Calculations on Ti$_{2}$CuHg (P4/nmm, #129) with r²SCAN yield a modulus of rigidity (G) of 50 GPa and an E-modulus of 133 GPa. Calculations on AgMo2S6Ta (Cmc21, orthorhombic) with r2SCAN+rVV10 yield a modulus of rigidity (G) of 27 GPa and an E-modulus of 73 GPa. Calculations on AlSn$_{3}$SbI$_{8}$Cl$_{4}$ (P$\bar{3}$, #147) with r²SCAN yield a modulus of rigidity (G) of 3 GPa and an E-modulus of 9 GPa. With r2SCAN+rVV10, we obtain for Al$_{8}$As$_{6}$S$_{3}$ (Cmc2$_{1}$, #36) a modulus of rigidity (G) of 36 GPa and an E-modulus of 89 GPa.